Calculated properties

compound, case, method, remark, "Zn 1s binding energy shift without final-state effects, relative to the Zn average in the defect-free film [eV]", "ΔEB(Zn 1s, initial state) with respect to the same site in the defect-free cell [eV]"
amorphous indium gallium zinc oxide with an atomic ratio of In:Ga:Zn = 1:3:2, "Zn atom (bonded to 4 O; 3.59 Å from the defect) at an O vacancy holding one H (charge -1; as H on metal; the missing O was bonded to 3 Ga; nearest metals Ga at 1.6 Å, Ga at 1.8 Å, Ga at 2.1 Å, Ga at 3.4 Å and Ga at 3.6 Å)", DFT-r2SCAN, "not checked against measurements; a learned potential made the glass; metals trap two of the electrons, and in HSE06 such forms are almost never as stable as charge +1; without the cell's charged background, about 0.2 eV higher per unit of positive charge; with the core hole its sign may differ", -0.04, 0.00
amorphous In-Ga-Zn oxide (In:Ga:Zn = 1:1:4), "Zn atom (bonded to 3 O; to 4 O without the defect; 3.74 Å from the defect) at interstitial H (charge -1; as a hydroxyl; nearest metals Ga at 2.5 Å, In at 2.5 Å, In at 2.6 Å, In at 2.7 Å and Zn at 2.8 Å)", DFT-r2SCAN, "not checked against measurements; a learned potential made the glass; it may ionize in a larger cell; metals trap two of the electrons, and in HSE06 such forms are almost never as stable as charge +1; includes a lasting rearrangement of the glass; without the cell's charged background, about 0.2 eV higher per unit of positive charge; with the core hole its sign may differ", 0.73, 0.82
amorphous indium gallium zinc oxide with an atomic ratio of In:Ga:Zn = 2:1:2, "Zn atom (neighbours O at 1.94, 1.95 and 1.96 Å; H at 1.69 Å; nearest metal In at 2.90 Å; 1.69 Å from the defect) at an O vacancy holding one H (charge +1; as H on metal; the missing O was bonded to 3 In and 1 Zn; nearest metals Zn at 1.8 Å, In at 2.2 Å, In at 2.4 Å, In at 2.6 Å and In at 3.2 Å)", DFT-r2SCAN, "not checked against measurements; a learned potential made the glass; without the cell's charged background, about 0.2 eV higher per unit of positive charge; with the core hole its sign may differ", 0.58, 0.71
amorphous indium gallium zinc oxide with an atomic ratio of In:Ga:Zn = 2:1:1, "Zn atom (bonded to 4 O; 3.66 Å from the defect) at an O vacancy holding one H (charge +1; as H on metal; the missing O was bonded to 3 In and 1 Zn; nearest metals Zn at 1.9 Å, In at 2.1 Å, In at 2.5 Å, In at 2.6 Å and Zn at 3.5 Å)", DFT-r2SCAN, "not checked against measurements; a learned potential made the glass; without the cell's charged background, about 0.2 eV higher per unit of positive charge; with the core hole its sign may differ", -0.25, 0.21
amorphous indium gallium zinc oxide with an atomic ratio of In:Ga:Zn = 1:2:1, "Zn atom (bonded to 4 O; 3.73 Å from the defect) at an O vacancy (charge +2; the missing O was bonded to 1 In and 2 Ga; nearest metals In at 1.8 Å, Ga at 1.9 Å, Ga at 2.2 Å, Ga at 3.5 Å and Zn at 3.7 Å)", DFT-r2SCAN, "not checked against measurements; a learned potential made the glass; includes a lasting rearrangement of the glass; without the cell's charged background, about 0.2 eV higher per unit of positive charge; with the core hole its sign may differ", -0.35, -0.09
"InGaZnO4 (amorphous, low density, 5.24 g/cm³)", "Zn atom (bonded to 5 O; 2.97 Å from the defect) at interstitial H (charge -1; as a hydroxyl; nearest metals Ga at 2.6 Å, In at 2.7 Å, In at 2.7 Å, In at 2.9 Å and Zn at 3.0 Å)", DFT-r2SCAN, "not checked against measurements; a learned potential made the glass; metals trap two of the electrons, and in HSE06 such forms are almost never as stable as charge +1; includes a lasting rearrangement of the glass; without the cell's charged background, about 0.2 eV higher per unit of positive charge; with the core hole its sign may differ", -0.27, 0.06
amorphous oxide of In and Zn in the atomic ratio 2:1, "Zn atom (bonded to 4 O; 3.89 Å from the defect) at interstitial H (charge +1; as a hydroxyl; nearest metals Zn at 2.7 Å, In at 2.7 Å, In at 2.9 Å, Zn at 3.0 Å and In at 3.2 Å)", DFT-r2SCAN, "not checked against measurements; a learned potential made the glass; without the cell's charged background, about 0.2 eV higher per unit of positive charge; with the core hole its sign may differ", -0.28, -0.01
amorphous Ga-Zn oxide (Ga:Zn = 1:1), "Zn atom (bonded to 4 O; 3.57 Å from the defect) at an O vacancy holding two H (charge +2; as one H on metal and a hydroxyl; the missing O was bonded to 2 Ga and 1 Zn; nearest metals Ga at 1.7 Å, Ga at 2.1 Å, Zn at 2.2 Å, Zn at 3.3 Å and Zn at 3.5 Å)", DFT-r2SCAN, "not checked against measurements; a learned potential made the glass; without the cell's charged background, about 0.2 eV higher per unit of positive charge; with the core hole its sign may differ", 0.32, 0.04
amorphous indium gallium zinc oxide with an atomic ratio of In:Ga:Zn = 3:1:2, "Zn atom (bonded to 4 O; 2.56 Å from the defect) at interstitial H (charge -1; as H on metal; nearest metals Zn at 1.8 Å, In at 1.8 Å, Ga at 2.3 Å, Zn at 2.6 Å and In at 3.5 Å)", DFT-r2SCAN, "not checked against measurements; a learned potential made the glass; usually not the lowest form at this charge; without the cell's charged background, about 0.2 eV higher per unit of positive charge; with the core hole its sign may differ", 0.38, 0.08
amorphous indium gallium zinc oxide with an atomic ratio of In:Ga:Zn = 1:1:2, "Zn atom (neighbours O at 1.91, 1.97, 1.99 and 2.04 Å; nearest metal Zn at 3.06 Å; 2.42 Å from the defect) at interstitial H (charge +1; as a hydroxyl; nearest metals Ga at 2.3 Å, Zn at 2.4 Å, Ga at 2.7 Å, Zn at 2.9 Å and Ga at 3.6 Å)", DFT-r2SCAN, "not checked against measurements; a learned potential made the glass; without the cell's charged background, about 0.2 eV higher per unit of positive charge; with the core hole its sign may differ", -0.34, -0.82
amorphous oxide of Ga and Zn in the atomic ratio 1:2, "Zn atom (bonded to 4 O; 2.42 Å from the defect) at interstitial H (charge +1; as a hydroxyl; nearest metals Ga at 2.4 Å, Zn at 2.4 Å, Zn at 2.4 Å, Zn at 2.7 Å and Zn at 2.9 Å)", DFT-r2SCAN, "not checked against measurements; a learned potential made the glass; includes a lasting rearrangement of the glass; without the cell's charged background, about 0.2 eV higher per unit of positive charge; with the core hole its sign may differ", 0.21, 0.21
amorphous indium gallium zinc oxide with an atomic ratio of In:Ga:Zn = 4:1:1, "Zn atom (neighbours O at 1.90, 1.96, 2.02 and 2.08 Å; nearest metal Ga at 2.93 Å; 3.48 Å from the defect) at interstitial H (charge +1; as a hydroxyl; nearest metals Zn at 2.3 Å, In at 2.6 Å, Ga at 2.7 Å, In at 2.7 Å and In at 2.9 Å)", DFT-r2SCAN, "not checked against measurements; a learned potential made the glass; includes a lasting rearrangement of the glass; without the cell's charged background, about 0.2 eV higher per unit of positive charge; with the core hole its sign may differ", 0.52, 0.61
amorphous oxide of Ga and Zn in the atomic ratio 2:1, "Zn atom (bonded to 4 O; 2.91 Å from the defect) at interstitial H (charge -1; as a hydroxyl; nearest metals Ga at 2.5 Å, Ga at 2.5 Å, Zn at 2.9 Å, Ga at 3.0 Å and Ga at 3.2 Å)", DFT-r2SCAN, "not checked against measurements; a learned potential made the glass; metals trap two of the electrons, and in HSE06 such forms are almost never as stable as charge +1; includes a lasting rearrangement of the glass; without the cell's charged background, about 0.2 eV higher per unit of positive charge; with the core hole its sign may differ", 0.31, 0.52
amorphous oxide of Ga and Zn in the atomic ratio 1:5, "Zn atom (bonded to 4 O; 3.74 Å from the defect) at an O vacancy (charge +2; the missing O was bonded to 4 Zn; nearest metals Zn at 2.4 Å, Zn at 2.5 Å, Zn at 2.5 Å, Zn at 2.7 Å and Zn at 3.6 Å)", DFT-r2SCAN, "not checked against measurements; a learned potential made the glass; without the cell's charged background, about 0.2 eV higher per unit of positive charge; with the core hole its sign may differ", 0.13, 0.18
amorphous oxide of In and Zn in the atomic ratio 1:3, "Zn atom (neighbours O at 1.94, 1.96 and 2.10 Å; H at 1.57 Å; nearest metal Zn at 2.82 Å; 1.57 Å from the defect) at an O vacancy holding one H (charge -1; as H on metal; the missing O was bonded to 1 In and 3 Zn; nearest metals In at 1.4 Å, Zn at 1.8 Å, Zn at 2.1 Å, Zn at 2.7 Å and Zn at 3.3 Å)", DFT-r2SCAN, "not checked against measurements; a learned potential made the glass; it may ionize in a larger cell; metals trap two of the electrons, and in HSE06 such forms are almost never as stable as charge +1; without the cell's charged background, about 0.2 eV higher per unit of positive charge; with the core hole its sign may differ", 0.37, 0.27
amorphous oxide of In and Zn in the atomic ratio 1:1, "Zn atom (bonded to 4 O; 2.87 Å from the defect) at an O vacancy (charge +2; the missing O was bonded to 2 In and 1 Zn; nearest metals In at 2.1 Å, Zn at 2.2 Å, In at 2.3 Å, Zn at 2.9 Å and In at 2.9 Å)", DFT-r2SCAN, "not checked against measurements; a learned potential made the glass; without the cell's charged background, about 0.2 eV higher per unit of positive charge; with the core hole its sign may differ", -0.05, 0.27